compound  space group  theory  result
Pt8In2As  #123  DFT (r2SCAN)  quadrupole coupling size (As) 17.9 MHz; highest NQR line (As) 8.95 MHz
MnZrO3  #148  r2SCAN+U  quadrupole coupling size (Zr) 29.5 MHz; highest NQR line (Zr) 8.84 MHz; field gradient Vzz (O) -2.13 ×10²¹ V/m²; field gradient's asymmetry (O) 0.85; quadrupole coupling size (O) 1.32 MHz; highest NQR line (O) 0.358 MHz
Ba(NH3)2Se2  #2  r2SCAN+rVV10  quadrupole coupling size (N) 3.65 MHz; highest NQR line (N) 2.74 MHz; field gradient Vzz (Se) 59.1 ×10²¹ V/m²; field gradient's asymmetry (Se) 0.00
Zr3PtAu2Al3  #189  DFT (r2SCAN)  quadrupole coupling size (Al) 2.72 MHz; highest NQR line (Al) 0.788 MHz